DFT results

Calculations on one impact of a neutral 15 eV Ar atom on copper (111) after deposition of 9.1 Cl per nm² onto the bare surface (0° incidence, line of flight 0.84 Å from Cl located 1.6 Å above the top and 0.17 Å from Cu located 0.4 Å under the top, surface temperature 0 K, at the frame of greatest force on the projectile) with r²SCAN molecular dynamics (remark: one trajectory, not a mean) yield a force on the projectile of 16.2 eV/Å, a distance from the projectile to the nearest Cl atom of 1.86 Å and a depth of the projectile (below the host's highest atom, negative above it) of -2.86 Å.